Computed values

- β-Si3N4(0001) with 6.0 NH2 and 6.0 NH per nm², N atom (in C2H9N2Si; bonded to 2 H and Si) of the adsorbed product of the step N-SiH(NMe2)2* + NH3 → N-SiH(NH2)(NMe2)* + HNMe2 (earlier: SiH(NMe2)3 binds at N-H and loses NMe2 as HNMe2), coverage 0.67 per nm²: HSE06 ΔSCF on r²SCAN+rVV10 geometries (remark: not checked against measurements; the product may have lower forms) shift in N 1s core ionisation energy relative to nitrogen attached to 3 H in NH3 gas -2.78 eV
- tetragonal W5Si3 (I4/mcm), vacancy-mediated W self-diffusion jump, migration between symmetry-equivalent W sites at Wyckoff position 16k, jump length 2.73 Å, vector (-0.2, 0.2, 0) in lattice coordinates: r²SCAN + a wind-force scattering model (remark: this method missed its lab check; the calculated sign isn't robust; its sign is often wrong in transition metals) electromigration wind-force coefficient K, Z*_wind × ρ, with j parallel to the jump vector (negative = force in the direction of electron flow) -33 μΩ·cm
- clean (111) surface of iridium, N atom (bonded to 2 C and Hf, and to Ir of the surface; one of 2 alike) of intact adsorbed Hf(NMe2)4, adsorbed at a surface density of 0.98 × 10¹⁴ per cm²: r²SCAN ΔSCF on r²SCAN+rVV10 geometries (remark: not checked against measurements) ΔBE(N 1s) vs. N bonded to 2 C and Hf in Hf(NMe2)4(g) after adding Φ of the adsorbate-free surface 0.56 eV, initial-state N 1s CLS (ref.: N bonded to 2 C and Hf in gas-phase TDMAHf, work function Φ of the adsorbate-free surface added) 3.03 eV, final-state (screening) part of the N 1s shift (relative to N bonded to 2 C and Hf in gaseous Hf(NMe2)4, after adding the adsorbate-free surface's work function) -2.47 eV
- tetragonal BaMgGe (P4/nmm), r2SCAN-relaxed structure: HSE06 + Boltzmann transport with a constant mean free path (remark: not checked against measurements; its Fermi surface is small, so slight doping could change this greatly) three-axis average of the transverse orbital MR at a field-mean free path product of 100 T nm 3.3 %, three-axis average of the transverse orbital MR at a field-mean free path product of 1000 T nm 100 %, orbital LMR at B × MFP = 100 T nm (mean of three axes) 0.80 %, orbital LMR at B × MFP = 1000 T nm (mean of three axes) 5.4 %
- hexagonal Pd2Si (P-62m), free-standing (11-20) nanofilm (thickness 0.65 nm), asymmetric slab of 10 atomic layers, Pd-terminated top surface cut 0.44 Å above the next Pd plane: PBEsol + non-self-consistent spin-orbit coupling on rescaled r²SCAN geometries Fermi-level DOS per atom 0.334 states/(eV atom)
- amorphous HfO2 with 6.7 OH per 100 Å² of surface, reaction O-H* + Hf(MeCp)2Me2 → O-Hf(MeCp)2Me* + CH4 (Hf(MeCp)2Me2 = dimethylbis(methylcyclopentadienyl)hafnium), supercell area of 1.19 nm²: optB88-vdW//r²SCAN+rVV10 (remark: r2SCAN+rVV10 missed its lab check on barriers; a higher saddle may lie on the way; an approximate top, which may be no true saddle; one patch of a glass that a learned potential made) transition-state energy relative to the separated reactants -0.59 eV
- gaseous Ru(cod)(acac)2, from the crystal with space group P21/c, 4 formula units per primitive cell: rev-vdW-DF2 molecular dipole moment 1.41 D, mean bond length ⟨d(Ru–O)⟩ 2.072 Å, mean bond length ⟨d(Ru–C)⟩ 2.175 Å
- reaction MoO(acac)2* → Mo(acac)2* + O* on Mo(110), acac: acetylacetonate: rev-vdW-DF2 Mo-O bond length in the transition state (breaking bond) 2.92 Å, imaginary frequency of the transition state (magnitude, rigid slab) 220 1/cm, net Bader charge of the adsorbate at the transition state -3.30 e, zero-point energy correction to the forward activation energy -0.05 eV
- gas-phase dissociative ionization e⁻ + AlBr3(NCMe) → AlBr3 + MeCN⁺ + 2 e⁻, NCMe: acetonitrile: PBE0-D3(BJ)//ωB97X-D3(BJ) (remark: not checked against measurements) thermochemical threshold E_th(0 K) 13.00 eV
- unimolecular decomposition of AsOCl3(g) to AsCl3(g) and O(g): ωB97M-V//ωB97X-D3(BJ) (remark: not checked against measurements) bond strength (BDE, 0 K) 2.86 eV
- two-atom system of uncharged Co and Nb in free space, zero of energy at infinitely separated atoms, lowest electronic state obtained: scalar-relativistic ωB97M-V (remark: not checked against measurements) interaction energy at a separation of 0.6 Å 985.3 eV, interaction energy at a separation of 0.7 Å 531.0 eV, interaction energy at a separation of 0.8 Å 293.0 eV, interaction energy at a separation of 0.9 Å 167.8 eV, interaction energy at a separation of 1 Å 98.47 eV, interaction energy at a separation of 1.1 Å 57.76 eV
- gas-phase ion-pair formation e⁻ + SH(OMe) → SH⁻ + OCH3⁺ (rearranged) + e⁻: ωB97M-V//ωB97X-D3(BJ) (remark: not checked against measurements) thermochemical threshold E_th(0 K) 7.44 eV
- the reaction cyclo[CH(O)CH2CH2CHCHCH2CH2CH]* → cod* + O* on Rh(211), cod: 1,5-cyclooctadiene: harmonic transition-state theory on rev-vdW-DF2 (remark: this method missed its lab check on barriers) log10 k_fwd (s⁻¹) at 200 °C 4.7, log10 k_fwd (s⁻¹) at 300 °C 6.2, log10 k_fwd (s⁻¹) at 400 °C 7.3, log10 of the reverse rate coefficient in s⁻¹ per surface site at 300 °C, for unit coverages of the reacting species -1.1
- monoclinic WO3 (P21/c), Mo at the W position, chemical potentials referenced to the elemental phases: r²SCAN with HSE06 band edges (remark: not checked against measurements) formation energy with the Fermi level at midgap 1.05 eV, stable charge state q at midgap E_F 0.00 e
- interstitial H in the Al(111) subsurface, energetically most favourable site 2.15–4.3 Å into the slab, at 2.0 H atoms per square nanometre: rev-vdW-DF2 height of H relative to the top atomic plane of the clean surface -2.98 Å, d_min(H–Al) 1.88 Å, net charge on hydrogen (Bader partitioning) -1.09 e
- amorphous Ta2O5 with 4.7 OH per 100 Å² of surface, reaction SiMe2(NMe2)2 → SiC6H18N2(H)* (in which the surface's O-H bond parts, with what it took from the surface in brackets; SiMe2(NMe2)2 = bis(dimethylamino)dimethylsilane), 1.27 nm² supercell, gas pressure 10 Pa: transition-state theory on HSE06-D3(BJ)//r²SCAN+rVV10 (remark: r2SCAN+rVV10 missed its lab check on sticking probabilities; no saddle was found; one patch of a glass that a learned potential made; the product can fall back, so it assumes a further step that takes 1 s; the slab has a lower form) log10 of net reaction events per site per second at 150 °C, disregarding competing reactions 3.6, log10 of net reaction events per site per second at 250 °C, disregarding competing reactions 0.2, log10 of net reaction events per site per second at 350 °C, disregarding competing reactions -2.2, log10 of net reaction events per site per second at 450 °C, disregarding competing reactions -3.9